First-principles data

When tetragonal AgInS₄Si (I4̄, no. 82) is calculated with r2SCAN meta-GGA, the crystallographic density D_x is 3.71 g/cc, the signed distance to the hull of all other phases (positive above) is 2 meV atom⁻¹ and the atomization energy per atom is 3.77 eV per atom.
When orthorhombic CaCuLi₃N₂ (Imma, no. 74) is calculated with r2SCAN meta-GGA, the shear elastic modulus is 43 GPa and the Young modulus is 107 GPa.
We ran the RPA on the volume (on r²SCAN's orbitals) on SiPN3 (P21) and found that its V_0 (RPA) is 11.17 Å3/atom.
When BiFeO3 (P4mm) is calculated with r²SCAN+U, the calculated minimum direct band gap is 2.37 eV.